DFT results

compound  system  method  remark  result
amorphous Ga-Zn-O with Ga:Zn = 1:1  Zn atom (bonded to 4 O; 2.44 Å from the defect) at an O vacancy holding one H (charge -1; as H on metal; the missing O was bonded to 1 Ga and 3 Zn; nearest metals Zn at 1.7 Å, Ga at 1.7 Å, Zn at 1.8 Å, Zn at 2.1 Å and Zn at 3.7 Å)  HSE06 on r²SCAN geometries  such values missed their lab check; a learned potential made the glass; it may ionize in a larger cell; metals trap two of the electrons  zinc-67 quadrupolar coupling C_Q 11.0 MHz
the reaction Ru(cymene)(tmm)* + O* → Ru(cyclo[C(C(CH3)2)CHCHC(CH3)CHCH])(tmm)* + OH* on Ru(0001) precovered with 7.5 O per nm²  1.59 nm² cell, cymene: p-cymene, tmm: trimethylenemethane  RPBE//rev-vdW-DF2  the clean surface's cell may differ in width; the clean surface's value is doubtful  transition-state energy relative to that on the clean surface, both referenced to the gas phase -0.76 eV
single Co adatom on the Al(111) surface whose outermost layer is one-quarter Pd  -  r²SCAN+rVV10  functionals disagree on its spin; the added element's arrangement is assumed  minimum adatom–Al distance at the TS of the lowest-barrier hop 2.34 angstrom; hTS of the easiest hop (zero at the clean surface's outermost atom) 1.69 angstrom; magnitude of the adatom's Hirshfeld spin moment at the transition state of the lowest-barrier hop 2.03 μ_B
bixbyite yttrium oxide  O-Al pair (O_i–Al_Y), charge +1, spin 1/2, on the Y site with 6 O at a mean 2.28 Å, about C1 symmetry, nucleus: O with 4 Y at 2.23 to 2.33 Å, 2.78 Å from the atom with the most spin  PBEsol on HSE06 geometries  this charge is never the stable one  Fermi contact hyperfine coupling a_iso of ¹⁷O -3.33 MHz; uniaxial hyperfine constant b of the oxygen-17 nucleus (A∥ = a + 2b) -8.53 MHz; ¹⁷O nuclear quadrupole coupling e²Qq/h 0.62 MHz; local spin population from Voronoi analysis 0.054 electrons